Compound & Space group & System & Method & Result \\
\hline
RbTlS & C2/m & neutral Rb vacancy, 36-atom cell & r²SCAN & average nearest-neighbor outward relaxation at the defect site 0.298 Å; maximum atomic displacement in the host lattice 0.490 Å \\
tetragonal BiAu2Mg & P4/mmm, No. 123 & (110) facet, 4.8 Å slab & BEEF-vdW & average DOS within approximately ±0.2 eV of the Fermi level 0.499 states/eV per atom \\